Compound	System	Method	Remark	Oxygen K-edge photoabsorption cross section at peak 1 of 3 [Mb]	O K-edge XAS peak cross-section (peak 2 of 3) [Mb]	O K-edge XAS peak height (absolute cross section, 3rd of 3 peaks) [Mb]
low-density a-InGaZnO₄ (ρ = 4.75 g/cm³)	O atom (neighbours Zn at 1.90 Å (which has 5 O), In at 2.01 Å (4 O), In at 2.03 Å (5 O)), defect-free, quenched sample 2, 1 eV broadening, energy scale calibrated to ZnO's measured peak	r²SCAN with half a core hole	not checked against measurements; a learned potential made the glass	1.01	0.87	0.95